Computed values

Calculations on As_Nb in D022 niobium trialuminide (11.1% As) with r²SCAN+rVV10 yield a density of states within about 0.4 eV of the Fermi level of 0.203 states/eV per atom.
Calculations on Si substituting for Al (site 2 of 5) in Al5B2P2As5 (space group R3m) (1 in 15) with DFT-PBEsol yield a substitution energy of 1.23 eV.
Calculations on neutral H_i in Ge7Si7C2 (space group Cm, monoclinic) (32-atom cell, from the pure elements) with DFT-PBEsol (remark: doubtful: it relaxed to a cell whose proportions differ from the given one's by over 8%) yield a defect formation energy of 0.13 eV.
With DFT-PBEsol, we obtain for Pd_Co in Ir7Co (space group Fm-3m, cubic) (1 in 4) a substitution energy of 0.27 eV.
With rev-vdW-DF2, we obtain for SnTe2 (tin ditelluride) (space group R-3m, rhombohedral) a density of states within about 0.2 eV of the Fermi level of 0.619 states/eV per atom.
With DFT (LDA), we obtain for the AuGaTe3 (0 0 1) surface (space group P-1, triclinic) (12.5 Å film) (remark: doubtful: it includes the strain energy of another functional's geometry) a surface energy of 0.35 J/m².
Calculations on the (10-10) surface of CuAuO2 (space group P63/mmc) (12.9 Å film) with DFT-HSE06 (remark: doubtful: it includes the strain energy of another functional's geometry) yield a surface energy of 0.46 J/m².
With PBEsol+DMFT, we obtain for VMnAl2 (space group F-43m, cubic) a largest lasting moment of a d shell in the paramagnet of 0.087 μB and a largest instantaneous moment of a d shell of 1.962 μB.